- monoclinic ReCoSr2O6 [P2_1/c]: r²SCAN (remark: not the ground state) calculated gap between filled and empty levels 0.000 eV
- monoclinic GaTiF5 [C2/c], Sc-for-Ti substitution (Sc_Ti), 1 in 4: SCAN0 calculated gap between filled and empty levels 3.027 eV, net spin moment of the cell 1 μB, largest spin moment on one atom 0.488 μB
- orthorhombic Al2In2As3Sb [Amm2], Zn-for-Al substitution (Zn_Al), 12.5% Zn: GGA-PBEsol calculated gap between filled and empty levels 0.000 eV
- triclinic MoK2O3S [P-1], F-for-S substitution (F_S), 1 in 4: DD-RSH-CAM calculated gap between filled and empty levels 4.334 eV, net spin moment of the cell 1 μB, largest spin moment on one atom 0.437 μB